Crystal  Space group  System  Functional  Remark  Result
Ti4RuAlN2  P-6m2  (11-20) surface, 7.3 Å film  r2SCAN  -  DOS within ~0.2 eV of EF 0.656 states/eV per atom
Fe1 Nb5(100)  Cmmm  9.1 Å film  r2SCAN  -  DOS within ~0.2 eV of EF 0.983 states/eV per atom; near-EF spin polarization 4.38 %; highest spin moment of any atom 2.111 μB
Sr2Cu2Zn  Immm  (100) surface, 4.2 Å film  r2SCAN  doubtful  DOS within ~0.2 eV of EF 0.489 states/eV per atom
Ga3 Nb4 Ta1(101)  I4/mcm  11.3 Å film  HSE06  doubtful: the average over energy may be far from the value at the Fermi level itself, and can even change the other way  DOS within ~0.2 eV of EF 0.637 states/eV per atom
O4 Sc4 Se4 Ti1(100)  C2/m  6.6 Å film  r2SCAN  -  DOS within ~0.2 eV of EF 0.345 states/eV per atom
Rh1 Ru1 Ti1 Zn1(110)  P4mm  8.6 Å film  PBEsol  -  DOS within ~0.2 eV of EF 0.647 states/eV per atom
Al2 Ce1 Ge2  P-3m1  -  OFR2  -  DOS within ~0.2 eV of EF 1.063 states/eV per atom; near-EF spin polarization 65.71 %; highest spin moment of any atom 0.890 μB
Ge2 La1 Ni1 Zn1  I-4m2  -  HSE06  -  DOS within ~0.2 eV of EF 0.223 states/eV per atom
AlB2-type chromium diboride(10-11)  -  9.6 Å film  LDA  -  DOS within ~0.2 eV of EF 0.485 states/eV per atom; highest spin moment of any atom 0.000 μB
Ag3 Ca2 Mg1(10-10)  P-3m1  4.3 Å film  r2SCAN  -  DOS within ~0.2 eV of EF 0.439 states/eV per atom
Mo2 N3 Ti2  I4/mmm  -  r2SCAN  -  DOS within ~0.2 eV of EF 0.371 states/eV per atom
Ag2 Ba1 Sr1 Zn2(11-20)  P-3m1  9.2 Å film  r2SCAN+SOC  doubtful  DOS within ~0.2 eV of EF 0.501 states/eV per atom
Ca2 Cu2 Ga1  -  (100) slab, about 8 Å thick, with Mg for the outermost Ca  GAM  -  DOS within ~0.2 eV of EF 0.540 states/eV per atom
In3 Mg2(10-11)  R-3m  11.5 Å film  HSE06  -  DOS within ~0.2 eV of EF 0.353 states/eV per atom
Ir8 Ru1(110)  I4/mmm  22.9 Å film  HISS  -  DOS within ~0.2 eV of EF 0.652 states/eV per atom
Ta12Cr  R-3m  (10-11) surface, 9.2 Å film  r2SCAN+SOC  -  DOS within ~0.2 eV of EF 1.047 states/eV per atom
Al1 Mg2 Zn2  -  (100) slab, about 13 Å thick (on the ordered crystal's own axes)  mBEEF  -  DOS within ~0.2 eV of EF 0.428 states/eV per atom
Fe1 Ru1 Sn1 Zr1(110)  F-43m  11.1 Å film  vdW-DF-cx  -  DOS within ~0.2 eV of EF 0.724 states/eV per atom; near-EF spin polarization -49.40 %; highest spin moment of any atom 1.969 μB
In1 Pt1 Sr1  -  (001) slab, about 14 Å thick (on the ordered crystal's own axes), with Au for the outermost Pt  r2SCAN  -  DOS within ~0.2 eV of EF 0.540 states/eV per atom
Nb4 Sb1 Se8(001)  F-43m  15.8 Å film  HISS  -  DOS within ~0.2 eV of EF 0.249 states/eV per atom
Hf3 N4 Sc2  P-3m1  -  HSE06  -  DOS within ~0.2 eV of EF 0.229 states/eV per atom
Mn2 Zn5  -  (001) slab, about 10 Å thick ({11-23} on the underlying hexagonal axes), with Fe for the outermost Mn  r2SCAN  -  DOS within ~0.2 eV of EF 0.405 states/eV per atom; near-EF spin polarization -27.59 %; highest spin moment of any atom 3.859 μB
As1 S1 Th1(101)  P4/nmm  7.2 Å film  HSE06  -  DOS within ~0.2 eV of EF 0.317 states/eV per atom
Ru4Ni3  C2/m  (001) surface, 7.6 Å film  r2SCAN  -  DOS within ~0.2 eV of EF 1.331 states/eV per atom